{"compound": "NbLaPb2O6", "space_group": "Fm-3m", "method": "GGA-PBEsol", "a [angstrom]": 8.573, "mass per unit volume [g/cc]": 7.824, "average nearest-neighbor distance ⟨d_NN⟩ [angstrom]": 2.220}
{"compound": "ordered Mg0.5Zn0.5SnO3", "space_group": "R3", "system": "at the lattice parameters of MgZnGe2O6", "method": "HSE06@PBE", "calculated bandgap [eV]": 4.72}